First-principles data

We ran PBEsol on MgSnO3 in Pm-3m (remark: doubtful) and found that its hole effective mass mh* harmonically averaged over directions is 1.200 mₑ. When ZrPtS4 in P2/m is calculated with PBE, the hole effective mass mh* harmonically averaged over directions is 0.590 mₑ.